Simulation summary

rhombohedral Ba₃O₉Ru₂ in R-3c, no. 167 by r2SCAN meta-GGA -> centroid of the Ba-projected phonon DOS 88 cm⁻¹, centroid of the Ru-projected phonon DOS 250 cm⁻¹, centroid of the O-projected phonon DOS 369 cm⁻¹
hexagonal Ba₇Br₂Cl₁₂ in P-6, no. 174 by r2SCAN+rVV10 -> centroid of the Ba-projected phonon DOS 85 cm⁻¹, centroid of the Br-projected phonon DOS 57 cm⁻¹, centroid of the Cl-projected phonon DOS 154 cm⁻¹
orthorhombic O₃Sr in Aea2, no. 41 by r2SCAN meta-GGA -> centroid of the Sr-projected phonon DOS 136 cm⁻¹, centroid of the O-projected phonon DOS 394 cm⁻¹
tetragonal Rh₂Si₂Y in I4/mmm, no. 139 by r2SCAN meta-GGA -> centroid of the Y-projected phonon DOS 137 cm⁻¹, centroid of the Rh-projected phonon DOS 183 cm⁻¹, centroid of the Si-projected phonon DOS 330 cm⁻¹
SrCa3Ti4O12 in Pm by r2SCAN meta-GGA -> centroid of the Sr-projected phonon DOS 151 cm⁻¹, centroid of the Ca-projected phonon DOS 190 cm⁻¹, centroid of the Ti-projected phonon DOS 299 cm⁻¹, centroid of the O-projected phonon DOS 405 cm⁻¹
tetragonal As₂Ba₂Ca₂O in I4/mmm, no. 139 by r2SCAN+rVV10 -> centroid of the Ba-projected phonon DOS 85 cm⁻¹, centroid of the Ca-projected phonon DOS 193 cm⁻¹, centroid of the As-projected phonon DOS 123 cm⁻¹, centroid of the O-projected phonon DOS 318 cm⁻¹
trigonal C₃HfZr₂ in P-3m1, no. 164 by r2SCAN meta-GGA -> centroid of the Hf-projected phonon DOS 156 cm⁻¹, centroid of the Zr-projected phonon DOS 220 cm⁻¹, centroid of the C-projected phonon DOS 540 cm⁻¹
triclinic MoO₆Zr₂ in P-1, no. 2 by r2SCAN+U -> centroid of the Zr-projected phonon DOS 228 cm⁻¹, centroid of the Mo-projected phonon DOS 235 cm⁻¹, centroid of the O-projected phonon DOS 451 cm⁻¹
Cu4SiP8 in I41/a by r2SCAN meta-GGA -> centroid of the Cu-projected phonon DOS 136 cm⁻¹, centroid of the Si-projected phonon DOS 360 cm⁻¹, centroid of the P-projected phonon DOS 318 cm⁻¹
half-Heusler FeTeZr by r2SCAN meta-GGA -> centroid of the Fe-projected phonon DOS 226 cm⁻¹, centroid of the Zr-projected phonon DOS 183 cm⁻¹, centroid of the Te-projected phonon DOS 155 cm⁻¹
hexagonal CaCdGe in P-62m, no. 189 by r2SCAN meta-GGA -> average phonon wavenumber 133 cm⁻¹, Debye temperature θ_D from the average phonon frequency 255 K, max. phononic bandgap width 0 cm⁻¹, E_ZPE 24.7 meV/atom, specific isochoric heat capacity c_v at T = 298 K 0.320 kJ/(kg K)
IrO(PO4) in C2/c by r2SCAN meta-GGA -> average phonon wavenumber 482 cm⁻¹, Debye temperature θ_D from the average phonon frequency 925 K, max. phononic bandgap width 193 cm⁻¹, E_ZPE 89.7 meV/atom, specific isochoric heat capacity c_v at T = 298 K 0.376 kJ/(kg K)
monoclinic O₇Si₂SrZr in P2₁/c, no. 14 by r2SCAN meta-GGA -> centroid of the Sr-projected phonon DOS 123 cm⁻¹, centroid of the Zr-projected phonon DOS 230 cm⁻¹, centroid of the Si-projected phonon DOS 595 cm⁻¹, centroid of the O-projected phonon DOS 486 cm⁻¹
orthorhombic GaMgSb in Pnma, no. 62 by r2SCAN meta-GGA -> centroid of the Mg-projected phonon DOS 182 cm⁻¹, centroid of the Ga-projected phonon DOS 81 cm⁻¹, centroid of the Sb-projected phonon DOS 90 cm⁻¹
Nd2TiO5 in Pnma by r2SCAN meta-GGA -> centroid of the Nd-projected phonon DOS 141 cm⁻¹, centroid of the Ti-projected phonon DOS 354 cm⁻¹, centroid of the O-projected phonon DOS 410 cm⁻¹
monoclinic C₈H₈K₂O₈Zn in C2/c, no. 15 by r2SCAN+rVV10 -> centroid of the K-projected phonon DOS 126 cm⁻¹, centroid of the Zn-projected phonon DOS 184 cm⁻¹, centroid of the H-projected phonon DOS 1658 cm⁻¹, centroid of the C-projected phonon DOS 899 cm⁻¹, centroid of the O-projected phonon DOS 490 cm⁻¹
CaAg in Cmcm by r2SCAN meta-GGA -> centroid of the Ca-projected phonon DOS 140 cm⁻¹, centroid of the Ag-projected phonon DOS 82 cm⁻¹
orthorhombic Cl₅K₂Pr in Pnma, no. 62 by r2SCAN+rVV10 -> centroid of the K-projected phonon DOS 113 cm⁻¹, centroid of the Pr-projected phonon DOS 117 cm⁻¹, centroid of the Cl-projected phonon DOS 154 cm⁻¹
Cs2PdH4 in P42/mnm by r2SCAN+rVV10 -> centroid of the Cs-projected phonon DOS 53 cm⁻¹, centroid of the Pd-projected phonon DOS 106 cm⁻¹, centroid of the H-projected phonon DOS 997 cm⁻¹
triclinic zirconium(IV) fluoride in P-1, no. 2 by r2SCAN meta-GGA -> centroid of the Zr-projected phonon DOS 241 cm⁻¹, centroid of the F-projected phonon DOS 319 cm⁻¹
WMoTeSeS2 in P3m1 by r2SCAN+rVV10 -> average phonon wavenumber 226 cm⁻¹, Debye temperature θ_D from the average phonon frequency 434 K, max. phononic bandgap width 21 cm⁻¹, E_ZPE 42.1 meV/atom, specific isochoric heat capacity c_v at T = 298 K 0.243 kJ/(kg K)
Mg4Sb2O9 in P-3c1 by r2SCAN meta-GGA -> centroid of the Mg-projected phonon DOS 329 cm⁻¹, centroid of the Sb-projected phonon DOS 240 cm⁻¹, centroid of the O-projected phonon DOS 472 cm⁻¹
spinel cadmium dichromium tetraoxide by r2SCAN+U -> centroid of the Cd-projected phonon DOS 140 cm⁻¹, centroid of the Cr-projected phonon DOS 319 cm⁻¹, centroid of the O-projected phonon DOS 480 cm⁻¹
rhombohedral As₂BeK₄ in R-3m, no. 166 by r2SCAN+rVV10 -> centroid of the K-projected phonon DOS 102 cm⁻¹, centroid of the Be-projected phonon DOS 455 cm⁻¹, centroid of the As-projected phonon DOS 113 cm⁻¹
VO(S2O7)(SO4) in P-1 by r2SCAN+rVV10 -> average phonon wavenumber 502 cm⁻¹, Debye temperature θ_D from the average phonon frequency 963 K, max. phononic bandgap width 97 cm⁻¹, E_ZPE 93.4 meV/atom, specific isochoric heat capacity c_v at T = 298 K 0.760 kJ/(kg K)
orthorhombic PtSiZr in Pnma, no. 62 by r2SCAN meta-GGA -> average phonon wavenumber 209 cm⁻¹, Debye temperature θ_D from the average phonon frequency 400 K, max. phononic bandgap width 107 cm⁻¹, E_ZPE 38.8 meV/atom, specific isochoric heat capacity c_v at T = 298 K 0.215 kJ/(kg K)
hexagonal Ag₂F₆Hf in P-62m, no. 189 by r2SCAN meta-GGA -> centroid of the Ag-projected phonon DOS 86 cm⁻¹, centroid of the Hf-projected phonon DOS 166 cm⁻¹, centroid of the F-projected phonon DOS 307 cm⁻¹
cubic H₆NaRuY in F-43m, no. 216 by r2SCAN meta-GGA -> centroid of the Na-projected phonon DOS 199 cm⁻¹, centroid of the Y-projected phonon DOS 150 cm⁻¹, centroid of the Ru-projected phonon DOS 196 cm⁻¹, centroid of the H-projected phonon DOS 1091 cm⁻¹
trigonal CsO₈S₂Tl in P-3, no. 147 by r2SCAN meta-GGA -> centroid of the Cs-projected phonon DOS 56 cm⁻¹, centroid of the Tl-projected phonon DOS 102 cm⁻¹, centroid of the S-projected phonon DOS 665 cm⁻¹, centroid of the O-projected phonon DOS 485 cm⁻¹
BaTm2Se4 in Pnma by r2SCAN+rVV10 -> centroid of the Ba-projected phonon DOS 91 cm⁻¹, centroid of the Tm-projected phonon DOS 102 cm⁻¹, centroid of the Se-projected phonon DOS 139 cm⁻¹
tetragonal BaGe₃Mg₄ in P4/mmm, no. 123 by r2SCAN meta-GGA -> average phonon wavenumber 172 cm⁻¹, Debye temperature θ_D from the average phonon frequency 330 K, max. phononic bandgap width 13 cm⁻¹, E_ZPE 32.0 meV/atom, specific isochoric heat capacity c_v at T = 298 K 0.413 kJ/(kg K)
SrPdWO6 in P312 by r2SCAN meta-GGA -> centroid of the Sr-projected phonon DOS 124 cm⁻¹, centroid of the Pd-projected phonon DOS 257 cm⁻¹, centroid of the W-projected phonon DOS 168 cm⁻¹, centroid of the O-projected phonon DOS 452 cm⁻¹